compound & case & theory & remark & result \\
\hline
single N-for-O substitution in amorphous-phase InGaZnO₄ & at the oxygen site bound to gallium at 1.85 and 1.86 Å and to zinc at 2.11 Å before defect formation & HSE06 & a learned potential made the glass; not checked against measurements, and a related check on crystals missed; a single hole may be bound too weakly; one site in one model; includes a lasting rearrangement of the glass & effective correlation energy U -0.20 eV \\
substitutional Si at the C site near the interface between SiO₂ and the polar faces of 4H-SiC & in 4H-SiC, 1.1 Å from Si-face SiO₂/4H-SiC(0001) interface 1, site coordinated by 4 Si & HSE06 & one site in one model; this method missed its lab check & effective correlation energy U_eff at charge state +1 0.31 eV \\